CuLiO4Sr2 (space group P4/mmm); PBEsol; formation energy from the elements: -2.03 eV/atom
Ba3N2OZn (space group P4/mmm); PBEsol; formation energy from the elements: -1.11 eV/atom
Lu3Si2N3O4 (space group I-4m2); r2SCAN+D3(BJ)-ATM (remark: doubtful: it includes the strain energy of another functional's geometry); formation energy from the elements: -2.48 eV/atom
Sr4Sb3AsH4 (space group Cm); PBEsol; formation energy from the elements: -0.61 eV/atom